1. Pt₂Cu₃ (space group C2/m, no. 12), neutral point defect Cᵢ, 30-atom host supercell, Cu-rich regime: GGA-PBEsol formation enthalpy 2.2 eV
2. Hf2MnRh, (110) film, about 9 Å thick, with Ir for the outermost Mn: GGA-PBEsol calculated band-gap energy 0.0 eV
3. Ag₅Al₃ (space group I4mm, no. 107), point defect Li_Ag (site 2 of 4), Li doping level: 5%: r²SCAN cell length a 4.068 Å, unit-cell parameter c 15.95 Å, mean dopant–neighbour distance over the 12 closest atoms 2.814 Å, ΔV_atom/V_atom -0.372 %
4. NbPd2 (space group Immm), (010) surface, 7.8 Å film: r²SCAN average nearest-neighbor distance 2.732 Å, separation of the film's two opposite outermost atomic planes 5.946 Å, smallest interatomic separation 2.700 Å
5. Cs₂PbF₆ (space group P-3m1, no. 164), (10-10)-oriented surface, t_film = 11.1 Å: GGA-PBEsol surface energy per unit area 0.1 J m-2
6. Nb4V2C3, (10-10) film, about 9 Å thick ({11-20} on the underlying hexagonal axes), with Ta for the outermost Nb: GGA-PBEsol calculated band-gap energy 0.0 eV
7. BiSb₃Se₈ (space group P1, no. 1): PET-MAD-S 1.6+D3(BJ) (machine-learned potential) volume per atom 28 Å3/atom
8. Sr₂FeO₃F (space group I4mm, no. 107): vdW-DF2 highest spin magnetic moment among all atomic sites 3.446 μB